First-principles data

## tetragonal HgCdTe₂(100) [zincblende (110)]/tetragonal CuGaSe₂(110) heterojunction
r²SCAN+rVV10 with HSE06 band edges results
valence band offset Ev(HgCdTe₂) − Ev(CuGaSe₂): 0.0201 eV
conduction band offset Ec(HgCdTe₂) − Ec(CuGaSe₂): -0.911 eV

## cubic YNiBi(100)/tetragonal MgTa₂O₆(100) heterojunction
r²SCAN+rVV10 with HSE06 band edges results
valence band offset Ev(YNiBi) − Ev(MgTa₂O₆): 4.42 eV
conduction band offset Ec(YNiBi) − Ec(MgTa₂O₆): 0.194 eV

## tetragonal AlInP₂(001) [zincblende (100)]/orthorhombic FeP₂(101) heterojunction
r²SCAN+rVV10 with HSE06 band edges results
valence band offset Ev(AlInP₂) − Ev(FeP₂): -0.519 eV
conduction band offset Ec(AlInP₂) − Ec(FeP₂): 0.0536 eV

## orthorhombic SrCaGe(001)/rhombohedral Ga₂O₃(011̄2) heterojunction, lattice match 2
r²SCAN+rVV10 with HSE06 band edges results
valence band offset Ev(SrCaGe) − Ev(Ga₂O₃): 4.76 eV
conduction band offset Ec(SrCaGe) − Ec(Ga₂O₃): 0.985 eV

## F-43m GaP(110) on I41/a CaWO4(001), fit 2
r²SCAN+rVV10 with HSE06 band edges results
valence band offset Ev(GaP) − Ev(CaWO₄): 3.30 eV
conduction band offset Ec(GaP) − Ec(CaWO₄): -0.0634 eV

## monoclinic In₂Ge₂O₇(010)/trigonal Se(101̄0) heterojunction
r²SCAN+rVV10 with HSE06 band edges results
valence band offset Ev(In₂Ge₂O₇) − Ev(Se): -1.91 eV
conduction band offset Ec(In₂Ge₂O₇) − Ec(Se): 0.394 eV

## orthorhombic FeAs₂(010)/tetragonal CsAgO(110) heterojunction
r²SCAN+rVV10 with HSE06 band edges results
valence band offset Ev(FeAs₂) − Ev(CsAgO): -0.114 eV
conduction band offset Ec(FeAs₂) − Ec(CsAgO): -1.52 eV

## hexagonal MoS₂(0001)/orthorhombic PbZrO₃(100) heterojunction
r²SCAN+rVV10 with HSE06 band edges results
valence band offset Ev(MoS₂) − Ev(PbZrO₃): -0.200 eV
conduction band offset Ec(MoS₂) − Ec(PbZrO₃): -2.29 eV

## cubic CaTe(100)/monoclinic TaON(111̄) heterojunction
r²SCAN+rVV10 with HSE06 band edges results
valence band offset Ev(CaTe) − Ev(TaON): 1.91 eV
conduction band offset Ec(CaTe) − Ec(TaON): 0.859 eV

## tetragonal Ba₂ZnN₂(001)/cubic NaBr(100) heterojunction
r²SCAN+rVV10 with HSE06 band edges results
valence band offset Ev(Ba₂ZnN₂) − Ev(NaBr): 2.57 eV
conduction band offset Ec(Ba₂ZnN₂) − Ec(NaBr): -1.59 eV

## cubic MgS(100)/cubic KBr(100) heterojunction
r²SCAN+rVV10 with HSE06 band edges results
valence band offset Ev(MgS) − Ev(KBr): 1.12 eV
conduction band offset Ec(MgS) − Ec(KBr): -0.559 eV

## tetragonal RbAgO(110)/cubic Si(110) heterojunction
r²SCAN+rVV10 with HSE06 band edges results
valence band offset Ev(RbAgO) − Ev(Si): -1.36 eV
conduction band offset Ec(RbAgO) − Ec(Si): 0.402 eV

## R-3m KErTe2(0001) on R-3m NaScO2(10-14), fit 2
r²SCAN+rVV10 with HSE06 band edges results
remark: 4f levels left out
valence band offset Ev(KErTe₂) − Ev(NaScO₂): 3.73 eV
conduction band offset Ec(KErTe₂) − Ec(NaScO₂): -0.413 eV

## tetragonal HgCdTe₂(100) [zincblende (110)]/cubic Mg₂GeO₄(110) heterojunction
r²SCAN+rVV10 with HSE06 band edges results
valence band offset Ev(HgCdTe₂) − Ev(Mg₂GeO₄): 3.41 eV
conduction band offset Ec(HgCdTe₂) − Ec(Mg₂GeO₄): -1.41 eV

## cubic SrTiO₃(100)/orthorhombic Cs₂S₃(010) heterojunction
r²SCAN+rVV10 with HSE06 band edges results
valence band offset Ev(SrTiO₃) − Ev(Cs₂S₃): -1.61 eV
conduction band offset Ec(SrTiO₃) − Ec(Cs₂S₃): -0.687 eV

## F-43m BP(110) on Pnma GdScO3(100)
r²SCAN+rVV10 with HSE06 band edges results
remark: 4f levels left out
valence band offset Ev(BP) − Ev(GdScO₃): 3.09 eV
conduction band offset Ec(BP) − Ec(GdScO₃): -1.24 eV

## cubic LiCl(100)/tetragonal SrO₂(001) heterojunction
r²SCAN+rVV10 with HSE06 band edges results
valence band offset Ev(LiCl) − Ev(SrO₂): -1.14 eV
conduction band offset Ec(LiCl) − Ec(SrO₂): 2.05 eV

## orthorhombic GdGaO₃(100)/tetragonal CuGaS₂(110) heterojunction
r²SCAN+rVV10 with HSE06 band edges results
remark: 4f levels left out
valence band offset Ev(GdGaO₃) − Ev(CuGaS₂): -3.01 eV
conduction band offset Ec(GdGaO₃) − Ec(CuGaS₂): 0.634 eV

## orthorhombic KCuO₂(110)/tetragonal CuGaSe₂(101) heterojunction
r²SCAN+rVV10 with HSE06 band edges results
valence band offset Ev(KCuO₂) − Ev(CuGaSe₂): -1.65 eV
conduction band offset Ec(KCuO₂) − Ec(CuGaSe₂): -0.0728 eV

## Pnma La2TiO5(001) on F-43m HoNiSb(110)
r²SCAN+rVV10 with HSE06 band edges results
remark: 4f levels left out
valence band offset Ev(La₂TiO₅) − Ev(HoNiSb): -3.65 eV
conduction band offset Ec(La₂TiO₅) − Ec(HoNiSb): 1.03 eV

## tetragonal MgF₂(100)/tetragonal InPS₄(100) heterojunction, lattice match 2
r²SCAN+rVV10 with HSE06 band edges results
valence band offset Ev(MgF₂) − Ev(InPS₄): -4.06 eV
conduction band offset Ec(MgF₂) − Ec(InPS₄): 2.10 eV

## orthorhombic PbZrO₃(011)/tetragonal BaTe₂(101) heterojunction
r²SCAN+rVV10 with HSE06 band edges results
valence band offset Ev(PbZrO₃) − Ev(BaTe₂): -1.56 eV
conduction band offset Ec(PbZrO₃) − Ec(BaTe₂): 0.894 eV

## orthorhombic Ca₂SnO₄(010)/cubic MgAl₂O₄(111) heterojunction
r²SCAN+rVV10 with HSE06 band edges results
valence band offset Ev(Ca₂SnO₄) − Ev(MgAl₂O₄): 1.13 eV
conduction band offset Ec(Ca₂SnO₄) − Ec(MgAl₂O₄): -1.66 eV

## Fd-3m Co3O4(110) on P42/mnm SnO2(100)
r²SCAN+rVV10 with HSE06 band edges results
valence band offset Ev(Co₃O₄) − Ev(SnO₂): 1.20 eV
conduction band offset Ec(Co₃O₄) − Ec(SnO₂): 1.55 eV